First-principles data

r²SCAN predicts that monoclinic ordered Rb$_{3}$AuI$_{0.5}$Br$_{1.5}$ (C2, monoclinic) (in the Cs$_{6}$Au$_{2}$IBr$_{3}$ lattice) has a mean distance to the nearest neighbour of 3.625 Å and a mean distance from the Rb site to its 6 nearest neighbours of 3.695 Å.
HSE06 gives tetragonal ordered Mg$_{0.4}$Hg$_{0.2}$Zn$_{0.4}$S (I$\bar{4}$m2, tetragonal) (at 1.5 GPa) a calculated smallest direct gap of 2.647 eV.
PET-MAD-S 1.6+D3(BJ) (machine-learned potential) predicts that monoclinic ordered InSbSe$_{0.5}$S$_{0.5}$Te$_{2}$ (Cm, monoclinic) has an energy of formation of -0.39 eV per atom.
SevenNet-0 (machine-learned potential) predicts that Nb2CuCS2 (P3m1) (at 7.5 GPa) has a lowest optical phonon at the zone centre (negative if imaginary) of 81.12 cm⁻¹.